| Formula | Symmetry | System | Functional | Remark | v_drift (electrons, F = 40 kV/cm) [10⁷ cm/s] | Average electron energy at 40 kV/cm [eV] | Mean electron velocity over the first 50 nm of travel (E = 40 kV/cm) [10⁷ cm/s] | Monte Carlo electron mobility along the field [cm²/(V s)] |
|---|---|---|---|---|---|---|---|---|
| K2GeAs2 | Ibam, orthorhombic | bands: hse06, direction: fastest, kelvin: 300, field: 40, length: 50, mass: 0.4 | ensemble Monte Carlo (on r2SCAN's valleys corrected by HSE06, with an input set by hand) | with an input chosen by hand, with couplings borrowed from higher states | 0.24 | 0.0437 | 0.22 | 61 |